compound & symmetry & system & functional & remark & result \\
\hline
orthorhombic AlNiCa & Pbcm & - & LDA & - & density of states within about 0.4 eV of the Fermi energy 0.539 states/eV per atom \\
rhombohedral Ga$_{4}$N$_{3}$P & R3m & - & LDA & - & density of states within about 0.4 eV of the Fermi energy 0.061 states/eV per atom \\
orthorhombic PdNi$_{2}$CoZr$_{2}$Ge$_{3}$ & Amm2 & - & rSCAN & - & density of states within about 0.4 eV of the Fermi energy 0.629 states/eV per atom \\
Y2Pt4AgAl3 & P-4m2 & Zn substituting for Al (8-fold site), 6.67% Zn & r2SCAN & - & density of states within about 0.4 eV of the Fermi energy 0.427 states/eV per atom \\
trigonal AlPd$_{3}$Sc$_{2}$ & P-3m1 & - & HSEsol & - & density of states within about 0.4 eV of the Fermi energy 0.430 states/eV per atom \\
monoclinic Pd$_{3}$PtSe$_{8}$ & C2/m & - & rVV10 & - & density of states within about 0.4 eV of the Fermi energy 0.403 states/eV per atom \\
LaRu2Sb2 & P4/nmm & neutral Ru vacancy (5-fold site), 30-atom cell & r2SCAN & - & density of states within about 0.4 eV of the Fermi energy 0.570 states/eV per atom \\
tetragonal Rh$_{9}$IrTi$_{2}$ & P4/mmm & neutral V$_{Ir}$ defect, cell size N$_{atoms}$ = 48 & r2SCAN & - & density of states within about 0.4 eV of the Fermi energy 0.871 states/eV per atom \\
hexagonal BiMn$_{2}$Te & P-6m2 & - & r2SCAN & doubtful: it relaxed to a cell whose proportions differ from the given one's by over 8% & density of states within about 0.4 eV of the Fermi energy 0.416 states/eV per atom; spin polarization near E$_{F}$ 21.76 %; largest on-site spin moment 4.446 Bohr magnetons \\
hexagonal Zr$_{5}$Sb$_{3}$ & P6$_{3}$/mcm & neutral Sb$_{Zr}$ defect (5-fold site), cell size N$_{atoms}$ = 48 & LDA & - & density of states within about 0.4 eV of the Fermi energy 0.725 states/eV per atom \\
tetragonal AuSrBa$_{2}$ & P4/mmm & Cs$_{Ba}$ defect, sublattice concentration 1/16 & PBEsol & - & density of states within about 0.4 eV of the Fermi energy 1.028 states/eV per atom \\
trigonal Sn$_{2}$AlBa$_{3}$O$_{9}$ & P-3m1 & - & HSE06 & - & density of states within about 0.4 eV of the Fermi energy 0.513 states/eV per atom \\
orthorhombic AlIn$_{2}$ & Fddd & - & MS-PBEl & - & density of states within about 0.4 eV of the Fermi energy 0.439 states/eV per atom \\
D022 Al$_{3}$Nb & - & Ag$_{Al}$ defect (site 1 of 2), sublattice concentration 1/27 & HSE06 & - & density of states within about 0.4 eV of the Fermi energy 0.220 states/eV per atom \\
hexagonal Ir$_{3}$Ca$_{5}$O$_{12}$ & P-62m & Na$_{Ir}$ defect, sublattice concentration 1/6 & LDA & - & density of states within about 0.4 eV of the Fermi energy 0.586 states/eV per atom \\
CrCoPt2 & P4/mmm & - & PBEsol & doubtful & density of states within about 0.4 eV of the Fermi energy 1.067 states/eV per atom; spin polarization near E$_{F}$ 77.09 %; largest on-site spin moment 2.575 Bohr magnetons \\
hexagonal GaAg$_{2}$ & P-62m & - & r2SCAN+rVV10 & - & density of states within about 0.4 eV of the Fermi energy 0.304 states/eV per atom \\
La3Pt2In3 & P-62m & neutral Pt-on-La antisite, 24-atom cell & HSE06 & - & density of states within about 0.4 eV of the Fermi energy 0.540 states/eV per atom \\
L21 AlRu$_{2}$Nb & - & Ag$_{Al}$ defect, sublattice concentration 1/8 & r2SCAN & - & density of states within about 0.4 eV of the Fermi energy 0.360 states/eV per atom \\
orthorhombic Sn$_{3}$GaRh$_{4}$Ca$_{2}$ & C222 & Pb$_{Sn}$ defect (4-fold site), sublattice concentration 1/9 & LDA & - & density of states within about 0.4 eV of the Fermi energy 0.510 states/eV per atom \\
cubic MnMoV$_{2}$ & Fm-3m & - & r2SCAN & - & density of states within about 0.4 eV of the Fermi energy 0.618 states/eV per atom \\
trigonal Mo$_{2}$Nb$_{3}$HfN$_{6}$ & P3m1 & - & r2SCAN & - & density of states within about 0.4 eV of the Fermi energy 0.392 states/eV per atom \\
orthorhombic ordered CrW$_{0.5}$Mo$_{0.5}$C$_{2}$ & Pmm2 & neutral Mo$_{W}$ defect, cell size N$_{atoms}$ = 32 & SG4 & - & density of states within about 0.4 eV of the Fermi energy 0.303 states/eV per atom \\
hexagonal Sn$_{3}$In$_{7}$ & P6$_{3}$mc & Cd$_{In}$ defect (6-fold site), sublattice concentration 1/28 & PBEsol & - & density of states within about 0.4 eV of the Fermi energy 0.511 states/eV per atom \\
monoclinic CrMoAs$_{2}$P$_{2}$ & Cm & - & PBEsol & - & density of states within about 0.4 eV of the Fermi energy 0.388 states/eV per atom; ΔE$_{mix}$ vs. Cm MoCrAs$_{4}$ and Cm MoCrP$_{4}$ 15.34 meV per atom \\
tetragonal HgPd$_{5}$As & P4/mmm & - & r2SCAN+rVV10 & - & density of states within about 0.4 eV of the Fermi energy 0.393 states/eV per atom \\
triclinic ordered Hf$_{0.4}$Zr$_{0.6}$Se$_{1.4}$Te$_{0.6}$ & P1 & Sb$_{Se}$ defect (site 4 of 7), sublattice concentration 1/14 & LDA & - & density of states within about 0.4 eV of the Fermi energy 0.276 states/eV per atom \\
Y2HfN3 & I4/mmm & - & MS-PBEl & - & density of states within about 0.4 eV of the Fermi energy 0.175 states/eV per atom \\
rhombohedral Sn$_{2}$GaNiO$_{6}$ & R3 & - & vdW-DF2 & - & density of states within about 0.4 eV of the Fermi energy 0.251 states/eV per atom; spin polarization near E$_{F}$ -66.51 %; largest on-site spin moment 1.399 Bohr magnetons \\
Nb6RhAu & Pm-3 & - & OFR2 & - & density of states within about 0.4 eV of the Fermi energy 1.016 states/eV per atom \\
hexagonal BiAg$_{6}$Mg & P-6m2 & Au$_{Ag}$ defect (site 2 of 2), sublattice concentration 1/18 & HSE06 & - & density of states within about 0.4 eV of the Fermi energy 0.297 states/eV per atom \\
rhombohedral ZnAgMgSr & R3m & neutral Mg$_{Ag}$ defect, cell size N$_{atoms}$ = 32 & SG4 & - & density of states within about 0.4 eV of the Fermi energy 0.569 states/eV per atom \\